Task: estimate the r2SCAN+rVV10 result for P63/mmc NiSb(10-10) on R-3c LaAlO3(11-20).
Answer: closest atomic contact across the interface 2.19 angstrom and interfacial dipole 0.56 eV

Q: What does r2SCAN+rVV10 with dielectric-dependent hybrid r2SCAN band edges give for the CdSe(110) (F$\bar{4}$3m)/AgAlTe$_2$(110) (I$\bar{4}$2d) heterojunction (remark: not checked against measurements)?
A: The valence band step from AgAlTe$_2$ to CdSe is -0.79 eV and the conduction band step from AgAlTe$_2$ to CdSe is -1.32 eV.